monoclinic ordered Sc₀.₁₂₅Al₀.₈₇₅N (#8), silicon interstitial, alloy with ordered site occupancies, growth conditions best suited to forming the defect, μ_Si − μ_Si(elemental) = 0 eV
functional: r²SCAN with HSE06 band edges
remark: a lower state may be missing; not converged with the cell's size; not checked against measurements
formation energy with Fermi level at valence band top (charge -1): 11.43 eV
formation energy with Fermi level at valence band top (charge -2): 15.72 eV

reaction MoO₂Br₂* + H* → MoO₂Br* + HBr* on the Mo(321) surface
functional: RPBE//rev-vdW-DF2
remark: this method puts whole depositions too far uphill
reaction energy (each species adsorbed separately): 2.09 eV

solid Zr(C13H15)(C7H7) (C13H15 has SMILES CC(C)(C)[c-]1ccc2ccccc21, C7H7 has SMILES C1=CC=C[CH-]C=C1), 4 formula units per primitive cell of the P21/c molecular crystal
functional: rev-vdW-DF2
remark: this method missed its lab check on differences between like compounds; this functional's sublimation energies depend on the pseudopotentials
static sublimation energy (no vibrations): 131.2 kJ/mol
sublimation enthalpy at 298 K (estimated as the static energy minus 2RT): 126.3 kJ/mol
energy to separate the crystal into unrelaxed molecules: 134.5 kJ/mol
energy change of a free molecule on relaxing from its shape in the crystal: -3.2 kJ/mol

gaseous WCp⁻, triplet, anion of: (cyclopentadienyl)tungsten
functional: ωB97X-D3(BJ)
remark: a ground state's spin is unsure
Hirshfeld charge on the W atom: -0.42 e
Hirshfeld charge on the cyclopentadienyl ligand: -0.57 e
Hirshfeld spin population on the W atom: 1.81
Hirshfeld spin population on the cyclopentadienyl ligand: 0.19

hexagonal SiC (4H, P6₃mc) with 3.0×10²¹ N atoms/cm³ occupying 6.25% of the C positions, periodically repeated neutral dopants, k site coordinated by 4 Si, r2SCAN lattice constants of the pristine host, site symmetry 3m, no SOC
functional: LAK on r²SCAN geometries
remark: the same calculation in HSE06 missed its lab check; another form is close in energy, and other methods may prefer it
calculated change in the band gap (undoped host with as many electrons in jellium): -0.080 eV
optical effective mass (undoped host with as many electrons in jellium): 0.517 m_e
unscreened plasma energy (undoped host with as many electrons in jellium): 2.84 eV

CoSi₂(111) (bare, Si-Co-Si termination), C atom (in C2H3O; bonded to 3 H and C) of reacted acetic acid (split into C2H3O (on Co and Si) and OH (on Si)), coverage = 0.91/nm2
functional: r²SCAN on r²SCAN+rVV10 geometries
remark: other products may be lower
Bader charge of C (ground state): -0.02 e
Bader charge of C (with the core hole, counting its charge): -1.13 e
adsorbate's gain of Bader electrons with the core hole (which overstates the charge transfer): 0.59

IrClBr₂⁺ formation from gas-phase IrClBr₃ (e⁻ + IrClBr₃ → IrClBr₂⁺ + Br + 2e⁻)
functional: ωB97M-V//ωB97X-D3(BJ)
remark: not checked against measurements; a ground state's spin is unsure
thermochemical threshold energy at 0 K: 11.05 eV

In-Ga-O in the amorphous phase (In:Ga at. ratio 1:2), O atom (bonded to 2 In and 2 Ga; 2.91 Å from the defect) at an O vacancy holding one H (charge +1; as H on metal; the missing O was bonded to 2 In and 2 Ga; nearest metals Ga at 1.8 Å, Ga at 2.2 Å, In at 2.3 Å, In at 2.7 Å and Ga at 3.5 Å)
functional: HSE06 on r²SCAN geometries
remark: such values missed their lab check; a learned potential made the glass; includes a lasting rearrangement of the glass
quadrupole coupling C_Q of ¹⁷O: -3.07 MHz

La-doped layered hexagonal GaN (8.33% of cation sites, layers held flat), stress-free, Ga₄₄La₄N₄₈ SQS supercell, one configuration
functional: DFT (PBEsol)
remark: not checked against measurements
energy relative to the wurtzite phase: 406.9 meV per formula unit

MoSi2 (I4/mmm), Ag on Si's site, rich limits set by the pure elements or spontaneous vacancies, ignoring other compounds
functional: optB86b-vdW on r²SCAN geometries
remark: not checked against measurements; may not be converged with the cell's size
solution energy (Mo-rich, Ag from bulk Ag): 1.99 eV
solution energy (Si-rich, Ag from bulk Ag): 2.68 eV

4H-SiC (P63mc), Cu on Si's site, 4H polytype, charge +1, spin 1, on the hexagonal site of Si, about C1 symmetry, nucleus: Si with 4 C at 1.87 to 1.89 Å, 1.87 Å from the atom with the most spin
functional: PBEsol on HSE06 geometries
remark: the isotropic part lacks core polarization
isotropic ²⁹Si hyperfine coupling a: 5.62 MHz
axial ²⁹Si hyperfine coupling b (A∥ = a + 2b): -0.38 MHz

aqueous conversion of [BiF2(OH)(H2O)2] (square pyramidal, singlet) to [BiF2(OH)(H2O)3] (octahedral, singlet), stoichiometry completed with H₂O(l)
functional: ωB97M-V/SMD//B3LYP-D4 with 12 explicit outer waters and a learned potential's vibrations
remark: not checked against measurements; unsure by about 10 kJ/mol
standard Gibbs energy change at 25 °C: 13.0 kJ/mol

F* on clean Si(100) (asymmetric-dimer p(2×2) phase), adsorbate loading of 0.85 per nm²
functional: r²SCAN+rVV10
net Bader charge on the adsorbate: -0.88 e
vacuum level shift on adsorption: 0.12 eV
magnitude of the adsorbate's Hirshfeld spin moment: 0.00 μB

GaN, nitrogen-nitrogen pair (Nᵢ–Nᵢ), charge +2, Cs symmetry, local vibrational mode: the 6th highest of 8 found about its light atoms, mostly of atoms other than the defect's N and N, in a phonon gap
functional: DFT (r2SCAN)
remark: its lab check passed, but had no case like this; the defect has a further local mode, which wasn't calculated
harmonic wavenumber: 492 cm-1
harmonic wavenumber (¹⁵N in place of ¹⁴N at both of the defect's N): 490 cm-1

Ru (P63/mmc), triangular 15-atom Ru island on the (0001) surface, unreconstructed, one layer high on the crystal's own sites, 6×6 cell, bounded by B steps (triangular microfacets)
functional: DFT (PBEsol)
lowering of its energy by relaxation: 2.24 eV
mean bond length within the island: 2.608 Å
mean height above the clean terrace: 2.03 Å

gaseous InCl2(OCH2CF3), name: dichloro(2,2,2-trifluoroethoxo)indium
functional: ωB97M-V//ωB97X-D3(BJ)
change in the cation's energy on relaxing from the neutral's geometry: -0.93 eV
change in the anion's energy on relaxing from the neutral's geometry: -1.62 eV

aqueous cleavage of the Si-O bond of Si(OH)-O at a corner of the cube Si8O12, whose other corners bear H (a cluster model of SiO2) by OH⁻, 3 additional explicit water molecules, 1 M etchant, associative mechanism
functional: ωB97M-V/SMD//B3LYP-D4
remark: this method missed its lab check
gas-phase electronic part of the Gibbs energy barrier at 25 °C: 48.1 kJ/mol
continuum solvation part of the Gibbs energy barrier at 25 °C: 15.5 kJ/mol
zero-point part of the Gibbs energy barrier at 25 °C: -2.2 kJ/mol
thermal enthalpy part of the Gibbs energy barrier at 25 °C: -4.1 kJ/mol
entropic (-TΔS) part of the Gibbs energy barrier at 25 °C: 10.8 kJ/mol

amorphous In-Ga-Zn oxide (In:Ga:Zn = 4:2:3), Zn atom (bonded to 4 O at 1.97 to 2.07 Å), defect-free, quenched sample 5
functional: r²SCAN with semicore states
remark: such values missed their lab check; a learned potential made the glass
quadrupole coupling C_Q of ⁶⁷Zn: -9.8 MHz

cubic C (#227), germanium-vacancy complex (Ge_C–Va_C), M_tot = 1 μ_B at q = -1, M_tot = 0 μ_B at q = -2
functional: DD-r²SCAN
remark: such values missed their lab check
vertical emission energy if radiative (electron capture at charge -1): 2.66 eV
vertical photoionization energy (electron release from charge -2): 2.78 eV
vertical emission energy if radiative (hole capture at charge -2): 2.81 eV
vertical photoionization energy (hole release from charge -1): 2.92 eV

Ce-doped polar orthorhombic HfO₂ (Pca2₁) with Ce on 9.38% of cation sites, at zero stress, single quasirandom Hf₂₉Ce₃O₆₄ supercell without domain walls, tensor axes: 1 long axis, 3 along P (P = 0 in fluorite)
functional: DFT (PBEsol)
remark: not checked against measurements
elastic constant C44: 86 GPa
elastic constant C55: 83 GPa
elastic constant C66: 121 GPa

epitaxial Pd strained to the in-plane lattice of Pt(100), θ = 3 ML
functional: r²SCAN+rVV10
work function: 5.14 eV
shortest distance from the first layer to substrate Pt: 2.76 Å
Bader charge per atom of the first layer: 0.07 e
magnitude of the top layer's Hirshfeld spin moment per atom: 0.28 μB
top layer's d-band centre relative to the Fermi level: -1.75 eV

unsupported 4-cation-layer ZrO₂ (100) slab cleaved from the cubic Fm-3m phase, without adsorbed species
functional: one-shot HSE06 on r²SCAN+rVV10 orbitals and geometries
remark: not checked against measurements; the film left that phase as it relaxed, and what it became depends on the search
excess energy per surface area (mean of both faces, relative to the crystal): 1.062 J/m²
energy relative to the bulk monoclinic (P21/c) phase: 602.0 meV per cation

HfF4(100), reaction Hf* + 4 F* + Al(CH3)3(g) → Hf vacancy + HfF3(CH3)(g) + AlF(CH3)2(g) at a top Hf atom (originally bonded to 6 F), 1.52 nm² cell
functional: ωB97M-V//r²SCAN+rVV10
remark: r2SCAN+rVV10 missed its lab check on which materials etch
overall reaction energy per atom removed: 3.77 eV

the reactant complex of the gas-phase protolysis ScCl3 + CH3OH → Sc(CH3O)Cl2 + HCl, singlet
functional: ωB97X-D3(BJ)
entropy at 298 K and 1 bar relative to the separated reactants: -134.5 J/(mol K)
total Hirshfeld charge on the first reactant's atoms: -0.32 e

amorphous HfO2 on amorphous InGaZnO4, O atom (bonded to 1 H at 0.99 Å, 1 Zn at 1.99 Å and 1 Hf at 2.10 Å; bonded to the added H; 0.7 Å into the amorphous InGaZnO4 from the interface) at an O vacancy with added H (charge +3; 0.2 Å into the amorphous InGaZnO4 from the interface) in a stack
functional: PBEsol ΔSCF on HSE06 geometries
remark: atoms' shifts narrowly missed their lab check; one small model of the interface; includes a wider rearrangement of the stack; atoms move off their sites; the passivant doesn't stay bonded at the defect
core-level O 1s binding-energy shift (relative to the mean line inside the amorphous InGaZnO4 without the defect): 0.66 eV
initial-state part of the O 1s shift (relative to the mean line inside the amorphous InGaZnO4 without the defect): -0.01 eV
final-state (screening) part of the O 1s shift (relative to the mean line inside the amorphous InGaZnO4 without the defect): 0.67 eV

phosphorus-containing Σ = 3 (111)[11̄0] symmetrical tilt (coherent twin) boundary in face-centred cubic Ir, substitutional at Ir site, 3.12 solute atoms/nm²
functional: r²SCAN + Landauer transport
remark: this method missed its lab check on pure metals' clean boundaries; may not be converged
specific resistance added to the clean boundary's: 0.302 fΩ m²
specific resistance: 0.400 fΩ m²
mean electron reflection probability: 43.0 %
Landauer conductance per area: 1.074 ×10¹⁵ S/m²

amorphous InGaZnO4, O atom (bonded to 2 In and 1 Ga; 3.49 Å from the defect) at an O vacancy (charge +2; the missing O was bonded to 2 In and 2 Zn; nearest metals Zn at 2.1 Å, In at 2.3 Å, In at 2.4 Å, Zn at 2.6 Å and Ga at 3.2 Å)
functional: LAK on r²SCAN geometries
remark: such values missed their lab check; a learned potential made the glass
quadrupole coupling C_Q of ¹⁷O: 5.29 MHz

SnCl₄ on the bare p(2×2)-reconstructed Ge(100) surface with buckled dimers, coverage 0.78 per nm², reacted: split into SnCl3 (on Ge) and Cl (on Ge), 1 Sn-Cl bond opened
functional: rev-vdW-DF2//r²SCAN+rVV10
remark: the same calculation in r2SCAN+rVV10 missed its lab check; other products may be lower
reactive adsorption energy from the gas (negative if exothermic): -2.88 eV

EI fragmentation Co(CO)₂ + e⁻ → [CO]⁺ + Co(CO) + 2e⁻ (gas phase)
functional: r²SCAN-D4//ωB97X-D3(BJ)
remark: not checked against measurements; the double hybrid and the other functionals disagree
thermochemical threshold energy at 0 K: 15.88 eV

the reaction RhI3* → RhI2* + I* on Al/Rh-terminated RhAl(110)
functional: harmonic transition-state theory on r²SCAN+rVV10//rev-vdW-DF2
remark: the same calculation in rev-vdW-DF2 missed its lab check on barriers
log10 of the forward rate constant in s⁻¹ (200 °C): 11.3
log10 of the forward rate constant in s⁻¹ (300 °C): 11.5
log10 of the forward rate constant in s⁻¹ (400 °C): 11.6
log10 of the backward rate constant in s⁻¹ (300 °C, per site at unit coverages): 9.1
log10 of the reaction probability per collision from the gas (300 °C): 0.0

(110) face of copper with one sulfur atom incorporated substitutionally in its first atomic layer
functional: r²SCAN+rVV10 on rescaled rev-vdW-DF2 geometries
remark: the same calculation in rev-vdW-DF2 missed its lab check on pure metals; metastable, as the impurity lies lower away from the site
substitution energy (S taken from gaseous H2S minus H2, Cu returned to solid Cu): -1.33 eV
segregation energy (from the like site 3.7 Å deep, negative if this site is favored): -2.10 eV

aqueous In(OH)2(H2O)-OIn(OH)2(H2O), before any attack on the bond shown by the dash, its lowest tautomer has a proton moved
functional: ωB97M-V/SMD//B3LYP-D4
In-O Wiberg bond order (bond to the leaving group): 0.38
intrinsic atomic orbital charge on the central In: 1.66 e
intrinsic atomic orbital charge on the leaving O: -0.91 e
HOMO energy: -10.600 eV
LUMO energy (may be a diffuse state): -0.136 eV